Calculated properties

O interstitial in amorphous In-Ga-O (In:Ga = 1:5), charge 0, as a peroxide ion, with O bonded to Ga at 1.97 Å, Ga at 2.01 Å, and O bonded to Ga at 1.95 Å, In at 2.23 Å; r2SCAN (remark: a learned potential made the glass); bond distance R_O–O 1.476 angstrom; ω_max of the defect (harmonic, host fixed) 898 cm-1; mean q_Bader of that O -0.72 e
bare Mo(110) slab, MoCl5 adsorbed on a full inhibitor layer of p-toluidine (bound by toluidine → C7H8N* + ½ H2; 2.0 per nm²), less one molecule per cell,, surface cell area 1.54 nm², p = 10 Pa; transition-state theory on r2SCAN+rVV10 (remark: not checked against measurements; with estimated vibrations); common logarithm of the fraction of sites occupied by the intact molecule at equilibrium at 400 °C, disregarding reactions 0.0